Within DFT (r2SCAN), the (310) surface of W3Al2C in P4132 is found to have a WF of 4.4 eV.
the (110) SrCaAl4 surface in F-43m was studied in DFT (r2SCAN), where its WF equals 3.6 eV.
Within DFT (r2SCAN), the (20-21) SrPd2Pt3 surface in P6/mmm is found to have a WF of 4.1 eV.
The (10-13) surface of Mg2TiIr3 in P-3m1 was studied in DFT (r2SCAN), where its WF equals 4.4 eV.
Within DFT (r2SCAN), the (210) A15 V3As surface in Pm-3n is found to have a WF of 4.3 eV.
the (111) ZrCuSiP surface in P4/nmm was studied in DFT (r2SCAN), where its WF equals 4.2 eV.
the (116) Mg2ZrCu surface in I4/mmm was studied in DFT (r2SCAN), where its WF equals 3.7 eV.
Within DFT (r2SCAN), the (130) Ta4SiC2 surface in Cmcm is found to have a WF of 4.1 eV.
Within r2SCAN+rVV10, the (212) surface of Er2CuAl in P4/mmm is found to have a WF of 3.3 eV.
the (013) BaPt2SnSb surface in P21/m was studied in DFT (r2SCAN), where its WF equals 3.6 eV.
Within r2SCAN+rVV10, the (100) surface of AgBiTe in C2/m is found to have a WF of 4.4 eV.
Within DFT (r2SCAN), the (311) surface of Ni2TiSi in Fm-3m (no spin) is found to have a WF of 4.1 eV.